Computed values

Formula, System, Method, Remark, Result
ferroelectric o-phase (Pca21) Hf0.5Zr0.5O2 (001) layer between two grounded B-terminated TiB2 (0001) contacts, "8 cation planes thick, ordered alloy, AlB2-type TiB2 strained to fit the film, abrupt single-domain model, polarization counted from cubic fluorite, planes counted from the interface that the polarization points away from", r²SCAN+rVV10, not checked against measurements, density of states at the Fermi level in cation plane 7 0.0026 per eV per cation; density of states at the Fermi level in cation plane 8 0.061 per eV per cation
parallel-plate capacitor of wurtzite-type Ga0.67Sc0.33N(0001) with both Pt(111) plates grounded, "abrupt-interface single-domain slab with 8 cation planes, minority cations forming ordered zigzag chains, film lattice imposed in plane on fcc Pt, polarization directed toward higher plane numbers", r²SCAN+rVV10, not checked against measurements, density of states at the Fermi level in cation plane 7 0.016 per eV per cation; density of states at the Fermi level in cation plane 8 0.039 per eV per cation
parallel-plate capacitor of wurtzite-type AlN(0001) with both Al(111) plates grounded, "8 cation layers thick, fcc Al strained to match the film, abrupt interfaces, single domain, layers numbered along the polarization direction", r²SCAN+rVV10, not checked against measurements; an electrode reconstructed, density of states at the Fermi level in cation plane 7 0.0043 per eV per cation; density of states at the Fermi level in cation plane 8 0.032 per eV per cation
"short-circuited Pd/PbTiO3/Pd heterostructure (tetragonal P4mm film, all layers (001)-oriented)", "17 cation planes thick, ending in TiO2, fcc Pd strained to fit the film, abrupt single-domain model, planes counted from the interface that the polarization points away from", r²SCAN+rVV10, not checked against measurements, density of states at the Fermi level in cation plane 7 3.2e-06 per eV per cation; density of states at the Fermi level in cation plane 8 6.4e-07 per eV per cation; density of states at the Fermi level in cation plane 9 1.5e-06 per eV per cation; density of states at the Fermi level in cation plane 10 1.7e-06 per eV per cation; density of states at the Fermi level in cation plane 11 3.1e-05 per eV per cation; density of states at the Fermi level in cation plane 12 2.3e-05 per eV per cation
a shorted capacitor of polar (Pca21) HfO2 (001) between O-ended IrO2(100) electrodes, "8 cation planes thick, rutile IrO2 strained to fit the film, abrupt single-domain model, polarization counted from cubic fluorite, planes counted from the interface that the polarization points away from", r²SCAN+rVV10, not checked against measurements; the electrode is strained by up to 5.1%; the film became distorted at an interface, density of states at the Fermi level in cation plane 7 0.0030 per eV per cation; density of states at the Fermi level in cation plane 8 0.055 per eV per cation
(0001)-oriented wurtzite AlN between short-circuited (110)-oriented TiN electrodes, "abrupt monodomain MFM stack, film of 8 cation layers, rs-TiN strained to its lattice, layers numbered from tail to head of P", r²SCAN+rVV10, not checked against measurements; the electrode is strained by up to 6.0%, density of states at the Fermi level in cation plane 7 0.0038 per eV per cation; density of states at the Fermi level in cation plane 8 0.021 per eV per cation
(001)-oriented polar orthorhombic HfO2 (space group Pca2_1) between short-circuited (110)-oriented niobium electrodes, "8 cation planes thick, bcc Nb strained to fit the film, abrupt single-domain model, polarization counted from cubic fluorite, planes counted from the interface that the polarization points away from", r²SCAN+rVV10, not checked against measurements, density of states at the Fermi level in cation plane 7 0.011 per eV per cation; density of states at the Fermi level in cation plane 8 0.23 per eV per cation
"FE BaTiO3 (tetragonal, P4mm, (001) orientation) between the Ir-terminated faces of two IrAl(001) electrodes shorted together", "17 cation layers, TiO2-terminated, CsCl-type IrAl strained to match the film, abrupt interfaces, single domain, layers numbered from the interface the polarization points away from", r²SCAN+rVV10, not checked against measurements; the electrode is strained by up to 6.2%, density of states at the Fermi level in cation plane 7 0.0026 per eV per cation; density of states at the Fermi level in cation plane 8 9.8e-05 per eV per cation; density of states at the Fermi level in cation plane 9 0.012 per eV per cation; density of states at the Fermi level in cation plane 10 0.00037 per eV per cation; density of states at the Fermi level in cation plane 11 0.045 per eV per cation; density of states at the Fermi level in cation plane 12 0.0011 per eV per cation
a shorted capacitor of polar (Pca21) HfO2 (001) between NiO2-ended LaNiO3(001) electrodes, "8 cation planes thick, cubic perovskite LaNiO3 strained to fit the film, abrupt single-domain model, polarization counted from cubic fluorite, planes counted from the interface that the polarization points away from", r²SCAN+rVV10, not checked against measurements; the electrode is strained by up to 6.6%; an electrode reconstructed, density of states at the Fermi level in cation plane 7 0.0024 per eV per cation; density of states at the Fermi level in cation plane 8 0.018 per eV per cation
a shorted capacitor of wurtzite AlN (0001) between W(111) electrodes, "8 cation planes thick, bcc W strained to fit the film, abrupt single-domain model, planes counted from the interface that the polarization points away from", r²SCAN+rVV10, not checked against measurements, density of states at the Fermi level in cation plane 7 0.0046 per eV per cation; density of states at the Fermi level in cation plane 8 0.027 per eV per cation
"short-circuited Pt/PbTiO3/Pt heterostructure (tetragonal P4mm film, all layers (001)-oriented)", "17 cation planes thick, ending in TiO2, fcc Pt strained to fit the film, abrupt single-domain model, with Sn in place of all the outermost cations at its top interface, polarized toward the top interface, planes counted from the interface that the polarization points away from", r²SCAN+rVV10, not checked against measurements, density of states at the Fermi level in cation plane 7 1.1e-05 per eV per cation; density of states at the Fermi level in cation plane 8 9.8e-05 per eV per cation; density of states at the Fermi level in cation plane 9 0.00013 per eV per cation; density of states at the Fermi level in cation plane 10 0.0015 per eV per cation; density of states at the Fermi level in cation plane 11 0.0011 per eV per cation; density of states at the Fermi level in cation plane 12 0.014 per eV per cation
"FE KNbO3 (tetragonal, P4mm, (001) orientation) between the Ni-terminated faces of two NiAl(001) electrodes shorted together", "17 cation layers, KO-terminated, CsCl-type NiAl strained to match the film, abrupt interfaces, single domain, layers numbered from the interface the polarization points away from", r²SCAN+rVV10, not checked against measurements, density of states at the Fermi level in cation plane 7 1.5e-06 per eV per cation; density of states at the Fermi level in cation plane 8 2.5e-05 per eV per cation; density of states at the Fermi level in cation plane 9 4.7e-07 per eV per cation; density of states at the Fermi level in cation plane 10 4.5e-05 per eV per cation; density of states at the Fermi level in cation plane 11 2.4e-06 per eV per cation; density of states at the Fermi level in cation plane 12 0.00036 per eV per cation
tetragonal KNbO3(001) film (space group P4mm) between two short-circuited SrO-terminated SrNbO3(001) electrodes, "17 cation planes thick, ending in NbO2, cubic perovskite SrNbO3 strained to fit the film, abrupt single-domain model, planes counted from the interface that the polarization points away from", r²SCAN+rVV10, not checked against measurements, density of states at the Fermi level in cation plane 7 0.48 per eV per cation; density of states at the Fermi level in cation plane 8 0.0080 per eV per cation; density of states at the Fermi level in cation plane 9 0.76 per eV per cation; density of states at the Fermi level in cation plane 10 0.011 per eV per cation; density of states at the Fermi level in cation plane 11 0.97 per eV per cation; density of states at the Fermi level in cation plane 12 0.012 per eV per cation
a shorted capacitor of wurtzite AlN (0001) between N-ended NbN(111) electrodes, "8 cation planes thick, rock-salt NbN strained to fit the film, abrupt single-domain model, planes counted from the interface that the polarization points away from", r²SCAN+rVV10, not checked against measurements; an electrode reconstructed, density of states at the Fermi level in cation plane 7 0.00037 per eV per cation; density of states at the Fermi level in cation plane 8 0.0027 per eV per cation
(001)-oriented polar orthorhombic Hf0.5Zr0.5O2 (space group Pca2_1) between short-circuited (110)-oriented molybdenum electrodes, "8 cation planes thick, ordered alloy, bcc Mo strained to fit the film, abrupt single-domain model, polarization counted from cubic fluorite, polarized from bottom to top, with one O moved from the film's outermost layer into the electrode at the bottom interface, one per 79 Å², neutral cell, planes counted from the interface that the polarization points away from", r²SCAN+rVV10, not checked against measurements; the moved atom left the layer that it was put in, density of states at the Fermi level in cation plane 7 0.0081 per eV per cation; density of states at the Fermi level in cation plane 8 0.15 per eV per cation
short-circuited MoN(0001)/Ga0.67Sc0.33N(0001)/MoN(0001) capacitor with a wurtzite film and N-terminated electrodes, "8 cation planes thick, ordered alloy with zigzag chains of the rarer cation, NiAs-type MoN strained to fit the film, abrupt single-domain model, planes counted from the interface that the polarization points away from", r²SCAN+rVV10, not checked against measurements; an electrode reconstructed, density of states at the Fermi level in cation plane 7 0.0065 per eV per cation; density of states at the Fermi level in cation plane 8 0.0079 per eV per cation
"short-circuited V/BaTiO3/V heterostructure (tetragonal P4mm film, all layers (001)-oriented)", "16 cation planes thick, ending in TiO2 below and BaO above, bcc V strained to fit the film, abrupt single-domain model, polarized away from the top interface, reached by spontaneous reversal from the opposite polarity, planes counted from the interface that the polarization points away from", r²SCAN+rVV10, not checked against measurements; the electrode is strained by up to 5.9%, density of states at the Fermi level in cation plane 7 0.0035 per eV per cation; density of states at the Fermi level in cation plane 8 0.23 per eV per cation; density of states at the Fermi level in cation plane 9 0.0028 per eV per cation; density of states at the Fermi level in cation plane 10 0.21 per eV per cation; density of states at the Fermi level in cation plane 11 0.0027 per eV per cation; density of states at the Fermi level in cation plane 12 0.22 per eV per cation
(001)-oriented polar orthorhombic Hf0.5Zr0.5O2 (space group Pca2_1) between short-circuited (110)-oriented iridium electrodes, "8 cation planes thick, ordered alloy, fcc Ir strained to fit the film, abrupt single-domain model, polarization counted from cubic fluorite, polarized from bottom to top, with one O vacancy in the outermost layer at the top interface, one per 79 Å², neutral cell, planes counted from the interface that the polarization points away from", r²SCAN+rVV10, not checked against measurements, density of states at the Fermi level in cation plane 7 0.0058 per eV per cation; density of states at the Fermi level in cation plane 8 0.11 per eV per cation
a shorted capacitor of wurtzite Al0.67Sc0.33N (0001) between Ti-ended TiN(111) electrodes, "8 cation planes thick, ordered alloy with zigzag chains of the rarer cation, rock-salt TiN strained to fit the film, abrupt single-domain model, with 1 N added for each outermost cation at its top interface, polarized toward the top interface, planes counted from the interface that the polarization points away from", r²SCAN+rVV10, not checked against measurements; the electrode is strained by up to 5.6%, density of states at the Fermi level in cation plane 7 0.0054 per eV per cation; density of states at the Fermi level in cation plane 8 0.010 per eV per cation
(001)-oriented polar orthorhombic Hf0.5Zr0.5O2 (space group Pca2_1) between short-circuited (110)-oriented tungsten electrodes, "8 cation planes thick, ordered alloy, bcc W strained to fit the film, abrupt single-domain model, polarization counted from cubic fluorite, with 1/2 O removed and 1/2 F added for each outermost cation at its top interface, polarized toward the top interface, planes counted from the interface that the polarization points away from", r²SCAN+rVV10, not checked against measurements, density of states at the Fermi level in cation plane 7 0.0084 per eV per cation; density of states at the Fermi level in cation plane 8 0.24 per eV per cation
short-circuited HfN(111)/Al0.67Sc0.33N(0001)/HfN(111) capacitor with a wurtzite film and Hf-terminated electrodes, "t = 8 cation layers, ordered zigzag chains of minority cations, HfN (B1) strained to film, monodomain, abrupt interfaces, layers numbered along +P", r²SCAN+rVV10, not checked against measurements, density of states at the Fermi level in cation plane 7 0.0054 per eV per cation; density of states at the Fermi level in cation plane 8 0.018 per eV per cation
a shorted capacitor of polar (Pca21) Hf0.5Zr0.5O2 (001) between Si-ended WSi2(001) electrodes, "8 cation planes thick, ordered alloy, tetragonal WSi2 strained to fit the film, abrupt single-domain model, polarization counted from cubic fluorite, polarized from bottom to top, with one O moved from the film's outermost layer into the electrode at the bottom interface, one per 53 Å², neutral cell, planes counted from the interface that the polarization points away from", r²SCAN+rVV10, not checked against measurements, density of states at the Fermi level in cation plane 7 0.0067 per eV per cation; density of states at the Fermi level in cation plane 8 0.080 per eV per cation
ferroelectric o-phase (Pca21) Hf0.5Zr0.5O2 (001) layer between two grounded C-terminated TiC (111) contacts, "8 cation planes thick, ordered alloy, rock-salt TiC strained to fit the film, single domain, polarization counted from cubic fluorite, planes counted from the interface that the polarization points away from", r²SCAN+rVV10, not checked against measurements; an electrode reconstructed; an interface reacted, density of states at the Fermi level in cation plane 7 0.0050 per eV per cation; density of states at the Fermi level in cation plane 8 0.068 per eV per cation
a shorted capacitor of wurtzite Al0.75Sc0.25N (0001) between W(110) electrodes, "8 cation planes thick, ordered alloy with zigzag chains of the rarer cation, bcc W strained to fit the film, abrupt single-domain model, planes counted from the interface that the polarization points away from", r²SCAN+rVV10, not checked against measurements; the electrode is strained by up to 6.7%, density of states at the Fermi level in cation plane 7 0.0074 per eV per cation; density of states at the Fermi level in cation plane 8 0.047 per eV per cation